Calculated properties

According to DFT-HSE06, Mn_i diffusion in monoclinic hafnia (path: the lowest for long-range travel along one line, charge +2) (remark: a change of spin could lower the barrier; not checked against measurements) has a migration barrier of 3.48 eV and a migration volume (positive if pressure raises the barrier) of 7.4 Å³. According to DFT-r2SCAN, an O atom (bonded to 2 In, 1 Ga and 1 Zn; 3.17 Å from the defect) at an O vacancy holding one H (charge -1; as H on metal; the missing O was bonded to 1 In, 1 Ga and 1 Zn; nearest metals In at 1.9 Å, Ga at 2.1 Å, Zn at 2.1 Å, Ga at 2.8 Å and Ga at 3.2 Å) in amorphous InGaZnO4 (remark: not checked against measurements; a learned potential made the glass; it may ionize in a larger cell; metals trap two of the electrons, and in HSE06 such forms are almost never as stable as charge +1; without the cell's charged background, about 0.2 eV higher per unit of positive charge; with the core hole its sign may differ) has an initial-state O 1s binding-energy shift (relative to its element's mean in the defect-free film) of -0.13 eV and an initial-state O 1s binding-energy shift (relative to the same atom without the defect) of -0.03 eV. At the rev-vdW-DF2//r2SCAN+rVV10 level, the reaction SiHCl(g) → SiHCl* (addition to dangling bonds; the Si atom bridges the two sites) at the two atoms of one dimer (bare Si and bare Si) on silicon (001)-2x1 passivated with chlorine except at the sites involved (lateral cell size 2.36 nm²) (remark: not checked against measurements) shows a reaction energy (from the separated reactants to the product) of -2.99 eV. According to transition-state theory on r2SCAN+rVV10, the reaction [C2H3O2]* + Hf(NEtMe)4 → NEtMe* + [C2H3O2]Hf(NEtMe)3 (Hf(NEtMe)4 = tetrakis(ethylmethylamido)hafnium) at a full inhibitor layer of acetic acid (bound by AcOH + OH* → C2H3O2* + H2O; 3.4 per nm²) on a-SiO2 slab with 4.1 surface OH per nm² (1.45 nm² slab cell, gas phase at 10 Pa) (remark: not checked against measurements; an unconfirmed saddle; one patch of a glass that a learned potential made; the slab has a lower form; with estimated vibrations) has a log10 of the prefactor of the reaction from the adsorbed state in s⁻¹ (250 °C) of 13.1 and a log10 of the rate constant of the reaction from the adsorbed state in s⁻¹ (250 °C) of 5.4. At the optB88-vdW//rev-vdW-DF2 level, the reaction O3* → O2* + O* on Ru(0001) precovered with 1.3 PhEt per nm² (1.59 nm² cell, PhEt: ethylbenzene) (remark: the same calculation in rev-vdW-DF2 missed its lab check on clean surfaces' barriers; an adsorbed state may be short-lived; no saddle, as the path falls straight to the products; a reactant or product has no intact minimum) shows an energy of the proposed path's top above the separately adsorbed products of 3.14 eV. According to PBEsol (partly with r2SCAN force constants) + T-matrix and Boltzmann transport, a Mg interstitial in alpha-aluminum oxide [R-3c, No. 167] (defects of charge +2 at 1×10²⁰ cm⁻³, no scattering by free electrons or holes, mean over crystal directions) (remark: the same calculation in r2SCAN missed its lab check on dopants that give free carriers; the defect's scattering is probably a little low) has a reduction of the lattice thermal conductivity at 300 K of 18 % and an added thermal resistivity at 300 K of 6.0 m K/kW. At the r2SCAN+rVV10 level, a surface N atom (bonded to 2 H and Si, and to Hf of the adsorbate; donating an H bond to N; 0.1 Å above the adsorbate-free surface's top heavy atom; one of 2 alike) beside the adsorbed product of the step N-HfCl(NH2)2* + NH3 → N-Hf(NH2)3* + HCl (earlier: HfCl4 binds at N-H and loses Cl as HCl, then NH3 replaces the grafted group's Cl with NH2, releasing HCl (twice)) on NH2- and NH-covered beta-phase Si3N4(0001) (6.0 and 6.0 per nm², respectively) (adsorbate coverage of 0.67 per nm²) (remark: the product may have lower forms) shows a shortest bond length N-H of 1.01 Å, a longest bond length N-H of 1.02 Å, a bond length N-Si of 1.76 Å, a bond length N-Hf (to the adsorbate) of 2.41 Å and a hydrogen-bond length from H to its acceptor (donated to N) of 2.07 Å. At the HSE06 on r2SCAN geometries level, an O atom (bonded to 1 In and 2 Zn; 2.76 Å from the defect) at interstitial H (charge +1; as a hydroxyl; nearest metals Zn at 2.3 Å, Zn at 2.6 Å, Zn at 2.6 Å, In at 2.7 Å and In at 2.8 Å) in a-InGaZnO (In:Ga:Zn = 1:1:2) (remark: such values missed their lab check; a learned potential made the glass) shows a quadrupole coupling C_Q of ¹⁷O of 5.69 MHz.